Simulation summary

r2SCAN+rVV10 predicts that Pt(110) on hexagonal Si3N4(10-10), lattice match 2 (remark: this method failed a lab check: work of separation) has a work of separation of 3.08 J/m². r2SCAN+rVV10 gives InP(110) on AlGaAs2(100) [zincblende (110)] a work of separation of 1.93 J/m², a shortest distance across of 2.35 Å and an interface dipole of -0.0644 eV. r2SCAN+rVV10 gives Zn3P2(100) on orthorhombic SrZrO3(001), lattice match 3 a work of separation of 1.27 J/m², a shortest distance across of 1.91 Å and an interface dipole of 1.64 eV. r2SCAN+rVV10 with HSE06 band edges gives Si(111) covered by CrI3(0001) a valence offset (film less substrate) of -0.643 eV and a conduction offset (film less substrate) of -0.279 eV.